First-principles data

Task: estimate the HSE06 with spin-orbit coupling where it matters, averaged at 300 K, over all directions result for GeMoN4 (R3m).
Answer: average hole effective mass (HSE06) 0.58 m0

Q: What does AMSET without the carriers' screening of phonons (r2SCAN's bands fitted to HSE06's, with spin-orbit coupling) give for Ba3GaN3 (P63/m) (temperature: 900, bands: hse06, carriers: electrons, doping: 19)?
A: The n-type Seebeck coefficient S (10¹⁹ cm⁻³, 900 K, AMSET) is -287 μV K⁻¹, the (S²σ)_max (n-type, T = 900 K, AMSET) is 3.0 μW/(cm K²), the (S²σ)_max along the best-performing axis (n-type, T = 900 K, AMSET) is 3.7 μW/(cm K²), the ratio of the maximum n-type power factor along the best axis to the worst-axis power factor at the same carrier concentration (AMSET, 900 K) is 2.0 and the maximum n-type thermoelectric figure of merit at 900 K for an assumed κL is 0.23.

Q: What does r²SCAN give for Cu2SiP2(103) (I-42d)?
A: The surface energy σ is 0.91 J/m^2.

Task: estimate the r2SCAN+rVV10 result for Sr5As4(001) (Cmce).
Answer: surface energy σ 0.67 J/m^2

Task: estimate the HSE06 result for InIr2S4 (Fd-3m).
Answer: calculated E_gap 0.00 eV

Q: What does r2SCAN+rVV10 give for KNaCu6S4 (R-3m)?
A: The frequency of the softest optical mode at the Brillouin-zone center is 41 cm⁻¹ and the highest zone-centre phonon wavenumber with the longitudinal-optical (LO) correction is 447 cm⁻¹.

Task: estimate the PBEsol result for V2CrFe(110) (Fm-3m) (ISPIN = 1).
Answer: surface energy σ 3.31 J/m^2

Task: estimate the r2SCAN+rVV10 result for TlSn2Br5(111) (Pna21).
Answer: surface energy σ 0.21 J/m^2

Task: estimate the r²SCAN result for Sr4Ta3VO12(0001) (R-3).
Answer: surface energy σ 1.30 J/m^2

Task: estimate the HSE06 result for BeAlAsSe (R3m).
Answer: calculated E_gap 2.23 eV

Task: estimate the HSE06 result for PtGeS (P213) (carriers: electrons).
Answer: minimum direct CB1–CB2 splitting near the conduction band bottom (HSE06, SOC neglected, up to 5 eV) 0.08 eV

Task: estimate the HSE06 result for RbGaSi7P2 (P21/c).
Answer: ΔHf -0.19 eV/atom